Compound & Space group & System & Theory & Remark & Result \\
\hline
molybdenum interstitial in amorphous hydrogenated silicon, 10 at.% hydrogen & - & charge 0, mean over cells & r²SCAN & a learned potential made the glass; a saddle is unconfirmed & net spin moment at the migration saddle point 0.7 μB; distance from Mo to its nearest atom at the transition state of migration 2.11 Å; saddle-point strain energy of the amorphous network during migration 2.51 eV \\
O vacancy with 2 N in place of 2 O beside it near the interface of orthorhombic HfO2(100) on amorphous SiO2 & - & 0.7 Å into the orthorhombic HfO2 from interface 1 & TASK & one site in one model; involves a charge at which two N have bonded as N2 or its anion; the defect moves or rebonds away from this site; includes a wider rearrangement of the stack; its depth differs with its charge; the same calculation in HSE06 missed its lab check & thermodynamic transition level (+6/+4) with respect to the valence band maximum of orthorhombic HfO$_{2}$ 1.39 eV \\
rutile GeO2 & P42/mnm & As on Ge's site next to Si on Ge's site, charge 0, spin 1/2, about C2v symmetry, nucleus: Ge with 6 O at 1.86 to 1.91 Å, 3.48 Å from the atom with the most spin, mean of 2 alike & DD-PBE0 on HSE06 geometries & this charge is never the stable one; the isotropic part lacks core polarization & isotropic ⁷³Ge hyperfine constant -17.0 MHz; ⁷³Ge dipolar hyperfine constant T (A∥ = a$_{iso}$ + 2T) -0.28 MHz \\
(2×1) phase of H-capped Si(001) & - & reaction GeH3SiH3(g) + H* → SiH3* + GeH4(g) (exchange with a surface group; the molecule's Si atom gives one of its own H atoms to the leaving group, and takes the surface's) at a surface Si atom, 2.36 nm² cell & HSE06-D3(BJ)//r2SCAN+rVV10 & not checked against measurements & energy of adsorption of the unreacted species (exothermic taken as negative) -0.53 eV; E(separated products) − E(separated reactants) -0.27 eV; energy change on going from infinitely separated reactants to surface-bound products, before any desorb -0.48 eV; volatile by-product desorption energy 0.21 eV \\
rocksalt MgO with 2 Sc_Mg and 2 N_O per 16 f.u. & - & lowest arrangement found, stress-free, space group Fmmm & r2SCAN+rVV10 & not checked against measurements & fraction of N character at the bottom of the conduction band 0.06 \\
SiFCH₃* → SiCH₃* + F* on Si/Ti-terminated Ti₅Si₃(0001) & - & - & RPBE//rev-vdW-DF2 & not checked against measurements; the program warned about an electronic state & reaction energy E$_{rxn}$, non-interacting separate adsorbates -0.73 eV \\
bare, unpassivated (-111) surface of the monoclinic polymorph of ZrO$_{2}$ & - & C atom (in C3H9Si; bonded to 3 H and Si; one of 3 alike) of reacted SiMe3(NHSiMe3) (split into C3H9Si (on O) and C3H10NSi (on Zr)), coverage 0.75 per nm² & HSE06 ΔSCF on r2SCAN+rVV10 geometries & not checked against measurements; other products may be lower & core-level C 1s binding-energy shift (relative to C bonded to 3 H and Si in gaseous SiMe3(NHSiMe3)) -0.21 eV \\
Eu-doped orthorhombic Pbcn HfO$_{2}$ with 6.25% of cation sites doped and charge-compensating O vacancies on 1.56% of O sites & - & stress-free, one quasi-random Hf30Eu2O63 cell & r²SCAN & not checked against measurements & total energy relative to the ferroelectric orthorhombic phase (Pca21) 46.0 meV per formula unit \\